Simulation summary

1. Na7Ag5Sb4O16 in #3: HISS direction-averaged hole mass mh (harmonic mean) 1.660 m0
2. Ca4O3F2 in #12: PBEsol (remark: doubtful) direction-averaged hole mass mh (harmonic mean) 1.593 m0
3. Zn5S2Te3 in I-4m2: r2SCAN+rVV10 direction-averaged hole mass mh (harmonic mean) 0.293 m0
4. Nb2Mo2O11 in R-3m: mTASK (remark: doubtful) direction-averaged hole mass mh (harmonic mean) 2.404 m0
5. HgMg2S2Te in #156: r²SCAN direction-averaged hole mass mh (harmonic mean) 0.255 m0
6. Cs2Rb2Cd4SbAs3 in #107: HSE06 direction-averaged hole mass mh (harmonic mean) 0.401 m0, mixing energy relative to CsRbCd2Sb2 and CsRbCd2As2 in the P4mm structure 9.216 meV/atom
7. CdAl4As4S in Cm: PBEsol+D3(BJ) direction-averaged hole mass mh (harmonic mean) 0.267 m0
8. Y2ScAlO6 in #14: vdW-DF3-opt2 direction-averaged hole mass mh (harmonic mean) 1.063 m0
9. BiSb5Se4S2Te3 in P1: rev-vdW-DF2 direction-averaged hole mass mh (harmonic mean) 0.219 m0, mixing energy relative to Bi6Se4S2Te3 and Sb6Se4S2Te3 in the P-1 structure -0.213 meV/atom
10. MgCdSSe in #8: PBEsol direction-averaged hole mass mh (harmonic mean) 0.426 m0
11. Zr3S2Se4 in #12, isolated sheet, 3 layers thick: r2SCAN+D3(BJ) direction-averaged hole mass mh (harmonic mean) 0.213 m0
12. K3InF4 in #160: TASK direction-averaged hole mass mh (harmonic mean) 1.126 m0
13. Mg2Cd6TeSSe6 in #1: PBEsol direction-averaged hole mass mh (harmonic mean) 0.292 m0, mixing energy relative to MgCd3SSe3 and MgCd3TeSe3 in the Cm structure 0.744 meV/atom
14. CaMg3O8 in #148: TASK direction-averaged hole mass mh (harmonic mean) 1.278 m0
15. Mg2Zn3CdSe4Te2 in #8: PBEsol direction-averaged hole mass mh (harmonic mean) 0.294 m0, mixing energy relative to MgZn2Se2Te and MgCd2Se2Te in the Cmc21 structure 9.586 meV/atom
16. InGaNb2O8 in #3: OFR2 (remark: doubtful) direction-averaged hole mass mh (harmonic mean) 2.499 m0
17. BeNa2SiSe4 in #82: MVS direction-averaged hole mass mh (harmonic mean) 0.595 m0
18. SrAgO2 in #12: PBEsol direction-averaged hole mass mh (harmonic mean) 0.731 m0, GH 34.28 GPa, modulus of elasticity (Hill average) 91.42 GPa, ν (Hill average) 0.334, longitudinal acoustic velocity (polycrystalline average) 4.697 km s⁻¹, polycrystalline shear wave velocity 2.347 km s⁻¹
19. ScInS3 in Cmc21, sheet, 2 layers: r2SCAN+rVV10 direction-averaged hole mass mh (harmonic mean) 1.242 m0
20. HfZr4Se10 in C2/m, sheet, 1 layer: r2SCAN+D3(BJ) direction-averaged hole mass mh (harmonic mean) 0.199 m0
21. BiSbS3 in #12: rev-vdW-DF2 (remark: doubtful) direction-averaged hole mass mh (harmonic mean) 1.905 m0
22. Tl5Br4I in #12: PBEsol (remark: doubtful) direction-averaged hole mass mh (harmonic mean) 0.355 m0
23. Cd3Zn2S3Te2 in I-4m2: N12 (remark: doubtful) direction-averaged hole mass mh (harmonic mean) 0.267 m0
24. MgHgS2 in #31: PBEsol (remark: doubtful) direction-averaged hole mass mh (harmonic mean) 0.637 m0
25. GeGaSbSe in P3m1, sheet, 2 layers: optB86b-vdW direction-averaged hole mass mh (harmonic mean) 0.145 m0
26. MgCu2SiTe3S in Pc: PBEsol (remark: doubtful) direction-averaged hole mass mh (harmonic mean) 0.384 m0
27. CdHgSSe in P3m1: LAK direction-averaged hole mass mh (harmonic mean) 0.160 m0
28. Li3BrI2 in Imm2: PBEsol (remark: doubtful) direction-averaged hole mass mh (harmonic mean) 1.160 m0
29. Zn4CdS4Se in #82: r²SCAN direction-averaged hole mass mh (harmonic mean) 0.369 m0, mixing energy relative to Cd5S4Se and Zn5S4Se in the I-4 structure 5.379 meV/atom
30. Cs2In2As2O in #12: r²SCAN direction-averaged hole mass mh (harmonic mean) 0.718 m0
31. Ba4SeTe3 in #65: HLE17 direction-averaged hole mass mh (harmonic mean) 0.606 m0
32. CsRbAuCl in #160: vdW-DF-cx direction-averaged hole mass mh (harmonic mean) 2.984 m0